DFT results

r²SCAN on HSE06 geometries gives a Si_C-B_C pair in 4H-silicon carbide [P6₃mc, No. 186] (4H polytype, charge 0, spin 1/2, on the quasi-cubic site of C and the quasi-cubic site of C, about C1 symmetry, nucleus: Si with 4 C at 1.88 to 1.89 Å, 4.78 Å from the atom with the most spin) (remark: the isotropic part lacks core polarization) an isotropic hyperfine constant a(²⁹Si) of -10.8 MHz and an anisotropic ²⁹Si hyperfine constant b (A∥ = a + 2b) of -1.96 MHz. DD-PBE0 on HSE06 geometries predicts that Cl on Si's site in diamond cubic Si [Fd-3m] (charge 0, spin 1/2, about C1 symmetry, nucleus: Si with 3 Si at 2.31 Å, 4.35 Å from the atom with the most spin) (remark: may be spin-contaminated; rough, as it's sensitive to the k-mesh; the isotropic part lacks core polarization) has an isotropic hyperfine constant a(²⁹Si) of 58.6 MHz and an anisotropic ²⁹Si hyperfine constant b (A∥ = a + 2b) of 28.7 MHz.